Na3As-type Na₃Sb by r2SCAN+rVV10 => calculated band gap 0.98 eV [observed: band gap 1.1 eV (α)]
monoclinic K₂CdSeS in P2₁/m by HSE06 hybrid DFT => calculated band gap 2.46 eV
rhombohedral Na₂MgP₂O₇ in R32 by r2SCAN meta-GGA => calculated band gap 5.08 eV
tetragonal Zr₄Au₃In in P4/mmm by r2SCAN meta-GGA => calculated band gap 0.00 eV
monoclinic Na₄LiIO₆ in C2/m by HSE06 hybrid DFT => calculated band gap 4.14 eV
tetragonal CoIn₂Se₄ in I4̄ by HSE06 hybrid DFT => calculated band gap 2.16 eV
monoclinic C₉H₃N₃ in C2/c by HSE06 hybrid DFT => calculated band gap 4.11 eV
tetragonal ScPt₅Sb in P4/mmm by r2SCAN meta-GGA => calculated band gap 0.00 eV
tetragonal Ni₄GeVO₈ in I4̄m2 by HSE06 hybrid DFT => calculated band gap 2.68 eV
monoclinic WRu₂ in C2/m by r2SCAN meta-GGA => calculated band gap 0.00 eV
orthorhombic SiH₂S in Pmmn by r2SCAN+rVV10 => calculated band gap 3.57 eV
monoclinic HoIrF₇ in P2₁ by HSE06 hybrid DFT (remark: 4f levels left out) => calculated band gap 2.19 eV